{"formula": "hydrogen-passivated Si(100)-2×1 surface with a single H on every dimer atom", "case": "surface Si atom (bonded to 3 Si, and to Si of the adsorbate; level with the adsorbate-free surface's top heavy atom) beside the adsorbed product of the step Si-H* + Si(nPr)(OMe)3 → Si-Si(nPr)(OMe)2* + MeOH, coverage 0.85 per nm²", "xc": "r2SCAN on r2SCAN+rVV10 geometries", "remark": "the product may have lower forms", "net Bader charge of the silicon atom in the ground state [e]": -0.02, "QTAIM charge of Si in the presence of the core hole, including the hole's charge [e]": -1.50}
{"formula": "amorphous SiO2 surface at a coverage of 4.1 Si-CH3 groups per nm²", "case": "surface Si atom (bonded to 3 O, and to O of the adsorbate; 1.5 Å below the adsorbate-free surface's top heavy atom) beside reacted O2 (turned into CH3O2 (with CH3 from the slab, on Si)), coverage 0.69 per nm²", "xc": "r2SCAN on r2SCAN+rVV10 geometries", "remark": "one small patch, and a learned potential made the glass; other products may be lower", "net Bader charge of the silicon atom in the ground state [e]": 3.20, "QTAIM charge of Si in the presence of the core hole, including the hole's charge [e]": 3.42}
{"formula": "4H-SiC", "sg": "No. 186", "case": "N–N defect pair (N_i–N_i), 4H polytype, charge 0, on the C site with 4 Si at 1.89 Å, atom: Si with 2 N at 1.65 to 1.70 Å and 2 C at 1.79 to 1.82 Å, 1.7 Å from the defect", "xc": "DFT-r2SCAN", "net Bader charge on Si in the ground state [e]": 2.92, "defect-induced change in the Bader charge on silicon [e]": 0.19}
{"formula": "β-Si3N4", "case": "Zr substituting for Si (Zr_Si), charge 0, atom: Si with 4 N at 1.68 to 1.74 Å, 3.2 Å from the defect", "xc": "DFT-r2SCAN", "net Bader charge on Si in the ground state [e]": 3.09, "defect-induced change in the Bader charge on silicon [e]": 0.01}
{"formula": "bare TiSi2 (001) substrate (C54 phase)", "case": "Si atom (bonded to 3 H, and to Ti of the surface) of intact adsorbed SiH4, coverage 0.64 per nm²", "xc": "r2SCAN on r2SCAN+rVV10 geometries", "remark": "the thin slab distorts; the surface is metastable, as it has a lower form", "net Bader charge of the silicon atom in the ground state [e]": 1.86, "QTAIM charge of Si in the presence of the core hole, including the hole's charge [e]": 0.90, "number of electrons gained by the adsorbate on core-hole formation from Bader analysis, which overestimates the charge transfer": 1.13}
{"formula": "CoSi2", "sg": "Fm-3m", "case": "fluorite-type structure", "xc": "DFT-r2SCAN", "Bader charge of Si (on the site beside 4 Co and 6 Si) [e]": 0.61, "Bader charge of Co (on the site beside 8 Si) [e]": -1.23}